* Pd8CuSi2 (Immm): r²SCAN small-sphere absorption in water over the 400–700 nm range 18 μm²/μm³, small-sphere absorption in water over the 700–1350 nm range 4.3 μm²/μm³
* CuSbSe (P213): r²SCAN small-sphere absorption in water over the 400–700 nm range 15 μm²/μm³, small-sphere absorption in water over the 700–1350 nm range 4.9 μm²/μm³
* RhAu2Zn8 (C2/m): r²SCAN small-sphere absorption in water over the 400–700 nm range 18 μm²/μm³, small-sphere absorption in water over the 700–1350 nm range 2.8 μm²/μm³
* CuAu9In2 (P4/mmm): r²SCAN small-sphere absorption in water over the 400–700 nm range 25 μm²/μm³, small-sphere absorption in water over the 700–1350 nm range 1.9 μm²/μm³